{"compound": "interstitial H near the SiO2/Si(110) interface", "system": "within amorphous SiO2, 5.2 Å off interface 2, attached to 1 O in charge state q = +1, to 1 Si in charge state q = -1", "method": "TASK", "remark": "one site in one model; a metastable level in HSE06; a lower state of another sort isn't counted; the same calculation in HSE06 missed its lab check", "0/-1 CTL with respect to the VBM of Si [eV]": 0.22}
{"compound": "near-interface N vacancy in Si3N4/Si(001)", "system": "d = 3.3 Å from interface 2 into a-Si3N4, local coordination 3 × Si", "method": "r²SCAN", "remark": "one site in one model; one charge is only metastable; the same calculation in HSE06 missed its lab check", "0/-1 CTL with respect to the VBM of Si [eV]": -0.21}
{"compound": "interstitial H near the interfaces of the HfO2/SiO2/Si(110) structure", "system": "1.7 Å into the amorphous SiO2 from interface 4, the lower (110) face of Si against SiO2, bonded to 1 O at charge +1, bonded to 2 Hf at charge -1", "method": "r²SCAN", "remark": "one site in one model; one charge is only metastable; the H stays a proton, with its electrons on the stack's own atoms; a charge may be bound only by the small cell; the same calculation in HSE06 missed its lab check", "+1/0 CTL with respect to the VBM of Si [eV]": 1.18}
{"compound": "an O vacancy near the interface of HfO2 on Si(001)", "system": "0.3 Å into the amorphous HfO2 from interface 1, the upper (001) face of Si against HfO2, at a site bonded to 1 Hf + 2 Si", "method": "r²SCAN", "remark": "one site in one model; one charge is only metastable; the defect moves or rebonds away from this site; a nearby site is lower; the same calculation in HSE06 missed its lab check", "+1/0 CTL with respect to the VBM of Si [eV]": -0.45}
{"compound": "near-interface trivalent silicon (two N back bonds, one O back bond), Si4O5N2 on Si(001)", "system": "d_int = 1.9 Å (in a-Si4O5N2, from interface #1)", "method": "HSE06", "remark": "one site in one model; this method missed its lab check", "+1/0 CTL with respect to the VBM of Si [eV]": 1.13, "depth of the (+1/0) transition level below the Si conduction band edge [eV]": 0.00, "defect level (+1/0) above EV of a-Si4O5N2 [eV]": 3.56, "(+1/0) charge transition level below the CBM of amorphous Si4O5N2 [eV]": 2.44}
{"compound": "interstitial H near the interfaces of the Hf0.5Zr0.5O2/SiO2/Si(001) structure", "system": "1.5 Å into the amorphous Hf0.5Zr0.5O2 from interface 3, the second interface of SiO2 with Hf0.5Zr0.5O2, bonded to 1 O at charge +1, bonded to 1 Hf at charge -1", "method": "r²SCAN", "remark": "one site in one model; the same calculation in HSE06 missed its lab check", "+1/-1 CTL with respect to the VBM of Si [eV]": 0.52}